Simulation summary

Within vdW-DF, a (11-20) slab of NiCo2SiGe [P-6m2] (3.8 Å thick film) is found to have a work function of 4.42 eV. Within r2SCAN+rVV10, a 2D sheet of MoReS4 [Cm] (N = 2 layers) is found to have a work function of 4.56 eV. Within HSE06 hybrid DFT, zincblende Si0.5Ge0.5 [F-43m] is found to have a computed widest gap near the Fermi level of 1.114 eV and a computed gap between filled and empty levels of 1.114 eV. Experimentally, Si0.5Ge0.5 (alloy, amorphous) has an optical gap of 1.45 eV (film, hydrogenated a-Si,Ge:H, about 50 at.% Ge, glow discharge, Tauc plot). A (110) slab of half-Heusler ScPdSb [F-43m] (4.4 Å thick film) was studied in HSE06 hybrid DFT, where its ionization potential equals 4.13 eV. Within PBE0@PBE, a (110) slab of chalcopyrite AgGaS2 [I-42d] (10.0 Å thick film) is found to have an ionization potential of 7.20 eV. Within DFT-LDA, Sb substituting for Ge in Si7Ge [P-43m] (1 in 4) is found to have a substitution energy of 0.84 eV. Within DFT-LDA, a (001) slab of rocksalt SnTe [Fm-3m] (9.6 Å thick film) is found to have a surface energy of 0.34 J/m². Within DFT (PBE), BaZrAl4Si4 [P2/m] (remark: doubtful: the k-mesh, or the interpolation on it, may be too coarse) is found to have a density of states within about 0.4 eV of the Fermi level of 0.366 states/eV per atom. W2Mo3S3Se7 [Cm] was studied in PET-OMAD-S+D3(BJ) (machine-learned potential), where its lowest optical phonon at the zone centre (negative if imaginary) equals 53.14 cm⁻¹. Within r2SCAN meta-GGA, a Pb-on-In substitution (site 3 of 3) in La2CoIn8 [P4/mmm] (6.25% Pb doping) is found to have a density of states within about 0.4 eV of the Fermi level of 0.470 states/eV per atom. Within HSE06@PBE, LuGa3O6 [Cm] is found to have a computed band gap of 4.02 eV. Within r2SCAN+rVV10, a 2D sheet of SnSb2Te4 [R-3m] (N = 2 layers) is found to have an ionization potential of 4.85 eV.